DFT results

Within ωB97X-D3(BJ), gaseous Ge(MeCp)2⁻ (doublet, rearranged, anion of: bis(methylcyclopentadienyl)germanium) is found to have a shortest Ge-C distance of 2.140 Å.